Calculated properties

interstitial Cl near the interface of HfO2/SiO2 on Si(001) (model 2) (1.7 Å into the amorphous SiO2 from interface 4, the lower (001) face of Si against SiO2, bonded to 1 Si at charge +1, bonded to 1 Hf + 1 Si at charge -1) was studied in hybrid DFT (HSE06) (remark: one site in one model; its rebonding leaves an atom further out short of a bond; its depth differs with its charge; this method missed its lab check; includes rebonding), where its vertical transition level relative to the Si valence band maximum, q = 0 → -1 equals 1.17 eV, its E_rel (q: 0 → -1, after the vertical transition) equals 0.36 eV and its ΔQ (0/-1) equals 33.4 amu^½ Å.
Within hybrid DFT (HSE06), a single Si vacancy in the near-interface region of Si4O5N2 on (001)-oriented Si (1.0 Å into the Si from interface 1, at a site bonded to 1 O + 3 Si) (remark: one site in one model; one charge is only metastable; a nearby site is lower; a lower state of another sort isn't counted; not converged with the cell's size; this method missed its lab check; includes rebonding) is found to have a vertical transition level relative to the Si valence band maximum, q = -2 → -1 of 0.94 eV, an E_rel (q: -2 → -1, after the vertical transition) of 0.50 eV and a ΔQ (-1/-2) of 5.6 amu^½ Å.
Within hybrid DFT (HSE06), a single Si vacancy in the near-interface region of Si2N2O on (001)-oriented Si (0.9 Å into the Si from interface 1, at a site bonded to 2 N + 2 Si) (remark: one site in one model; one charge is only metastable; a nearby site is lower; a lower state of another sort isn't counted; includes a wider rearrangement of the stack; its rebonding leaves an atom further out short of a bond; not converged with the cell's size; this method missed its lab check; includes rebonding) is found to have a vertical transition level relative to the Si valence band maximum, q = -3 → -2 of 1.20 eV, an E_rel (q: -3 → -2, after the vertical transition) of 0.53 eV and a ΔQ (-2/-3) of 23.1 amu^½ Å.